{"compound": "AuInO2", "space_group": "R-3m", "system": "compare: mixture", "method": "BEEF-vdW against the same mixture relaxed again", "BEEF-vdW energy relative to the mixture of competing phases [meV/atom]": -2}
{"compound": "Ca3Ga", "space_group": "Pnma", "system": "compare: mixture", "method": "BEEF-vdW against the same mixture relaxed again", "BEEF-vdW energy relative to the mixture of competing phases [meV/atom]": 20}
{"compound": "TaNbN2", "space_group": "P-6m2", "system": "compare: mixture", "method": "BEEF-vdW against the same mixture relaxed again", "BEEF-vdW energy relative to the mixture of competing phases [meV/atom]": 15}
{"compound": "half-Heusler FeTiTe", "system": "compare: mixture", "method": "BEEF-vdW against the same mixture relaxed again", "BEEF-vdW energy relative to the mixture of competing phases [meV/atom]": 44}
{"compound": "Au2HfIn", "space_group": "Fm-3m", "system": "compare: mixture", "method": "BEEF-vdW against the same mixture relaxed again", "BEEF-vdW energy relative to the mixture of competing phases [meV/atom]": 31}
{"compound": "Nb2Pd2Be15", "space_group": "R-3m", "system": "compare: mixture", "method": "BEEF-vdW against the same mixture relaxed again", "BEEF-vdW energy relative to the mixture of competing phases [meV/atom]": 60}
{"compound": "Ni11Ge3Si3", "space_group": "Pmn2_1", "system": "compare: mixture", "method": "BEEF-vdW against the same mixture relaxed again", "BEEF-vdW energy relative to the mixture of competing phases [meV/atom]": 35}